DFT results

With r2SCAN, we obtain for Ga on Al's site in YAl3N4 in Cm (an ordered alloy, on the 2a site with 4 N neighbours at a mean 1.96 Å) a net atomic charge of Ga from Bader analysis, defect charge state 0 of 1.55 e.